Simulation summary

r2SCAN+rVV10 gives an m-HfO2 (010) slab in vacuum (P21/c, 6 cation layers) (at +3% biaxial strain, bare) (remark: not checked against measurements) a mean cation–O bond length for 2-coordinate O at the surface of 2.00 angstrom, a mean Bader charge of 2-coordinate oxygen at the surface of -1.25 e, a mean cation–O bond length for 4-coordinate O at the surface of 2.25 angstrom and a mean Bader charge of 4-coordinate oxygen at the surface of -1.38 e.
r2SCAN+rVV10 gives a free-standing (011) film of 8 cation layers cut from monoclinic (P21/c) ZrO2 (at +3% biaxial strain, bare) (remark: not checked against measurements) a mean cation–O bond length for 2-coordinate O at the surface of 1.98 angstrom, a mean Bader charge of 2-coordinate oxygen at the surface of -1.21 e, a mean cation–O bond length for 3-coordinate O at the surface of 2.15 angstrom and a mean Bader charge of 3-coordinate oxygen at the surface of -1.33 e.